DFT results

Formula & Symmetry & System & Functional & Remark & Result \\
\hline
WC-type CrC & - & - & DFT-LDA & - & near-Fermi-level density of states (DOS, window half-width ≈ 0.2 eV) 0.303 states/eV per atom; average Fermi velocity 3.880 10⁵ m/s \\
cubic VCa$_{3}$O$_{4}$ & Pm$\bar{3}$m, #221 & - & RPBE+U & - & direction-averaged hole mass m$_{h}$ (harmonic mean) 3.266 m0; maximum local spin moment 2.689 μB \\
trigonal AlGaNP & P3m1, #156 & (0001) biaxial strain, ε = -1% & PET-OMat-S+D3(BJ) (machine-learned potential) & without LO-TO splitting & highest phonon wavenumber at q = 0 (without LO–TO splitting) 686 1/cm \\
tetragonal SnHfSrBaO$_{6}$ & I$\bar{4}$, #82 & - & DFT (PBE) & - & effective mass of electrons 0.37 m0 \\
orthorhombic In$_{2}$ZnSe$_{4}$ & Aem2, #39 & - & SevenNet-0+D3(BJ) (machine-learned potential) & - & K$_{0}$ 35 GPa \\
rhombohedral CdK$_{4}$P$_{2}$ & R$\bar{3}$m, #166 & lattice fixed to that of K$_{4}$ZnP$_{2}$ & PBE+D3(BJ) & - & calculated band gap 0.94 eV \\
GaIn$_{5}$Te$_{2}$Se$_{4}$ & - & two-dimensional structure & revPBE & - & direction-averaged hole mass m$_{h}$ (harmonic mean) 0.246 m0 \\
AuCrS2 & P-3m1 & - & r2SCAN meta-GGA & - & magnetic moment per atom 0.75 μ_B/atom \\